Crystal; Symmetry; Method; Remark; Formation energy from the elements [eV per atom]
AlIn₂P₃; P3̄m1; PET-OMAD-S (machine-learned potential); -; -0.1
O₄VW; Pc; WC; doubtful: it includes the strain energy of another functional's geometry; -2.1